First-principles data

- ordered VS₁.₅Se₀.₅, ultrathin sheet: LDA net moment 0.1 μB/atom
- FeS (I-4m2): PBE net moment 0.0 μB/atom